DFT results

Crystal & Case & Functional & Remark & d(Mo_mol···H_inh), shortest [Å] & h(Mo) of the precursor above the uppermost heavy atom of the unperturbed layer [Å] & net charge of the adsorbed molecule by Bader charge analysis [e] \\
\hline
bare TiN(100) & MoO2Cl2 adsorbed on a full inhibitor layer of butylsilane (bound by SiH3(nBu) → SiC4H11* + ½ H2; 5.6 per nm²), less one molecule per cell,, 1.78 nm² cell & r2SCAN+rVV10 & it binds more strongly between the inhibitors & 3.34 & 0.9 & -0.19 \\
bare cubic TaN(100), distorted & MoCl5 adsorbed on a full inhibitor layer of pyridine (bound by pyridine → C5H4N* + ½ H2; 5.2 per nm²), 1.54 nm² supercell & r2SCAN+rVV10 & the adsorbed precursor is ionized, so this holds only at about one per cell; the ideal slab's distortion is peculiar to this cell; the reference layer relaxed to a lower form & 2.94 & 3.4 & -0.90 \\
wurtzite-phase ZnO(0001) hydroxylated to a coverage of 5.6 bridge-bonded OH per nm² & MoO2Cl2 adsorbed on a full inhibitor layer of butanethiol (bound by BuSH + OH* → C4H9S* + H2O; 5.5 per nm²), less one molecule per cell,, 1.44 nm² supercell & r2SCAN+rVV10 & it binds more strongly between the inhibitors; the polar slab has an unscreened field & 3.16 & 1.1 & -0.02 \\
pristine W(110) & MoO2Cl2 adsorbed on a full inhibitor layer of butanethiol (bound by BuSH → C4H9S* + ½ H2; 6.1 per nm²), 1.48 nm² supercell & r2SCAN+rVV10 & it binds more strongly between the inhibitors; the adsorbed precursor is ionized, so this holds only at about one per cell & 3.13 & 3.0 & -0.42 \\